Simulation summary

| Compound | Symmetry | Theory | Result |
|---|---|---|---|
| Zr2CP | P4/mmm | MACE-MPA-0 (machine-learned potential) | K_0 154 GPa |
| Ca₂OsH₆ | Fm-3m, cubic | HSE06@PBE | calculated E_g 4.04 eV |